First-principles data

Formula  Symmetry  Functional  Largest atomic moment [μB]  Magnetisation [T]  Size of the spin polarisation at Fermi level [%]  Lead of parallel spins over the best other order [meV per magnetic atom]
K2CuIO6  Fm-3m  r2SCAN  0.84  0.19  100  101.5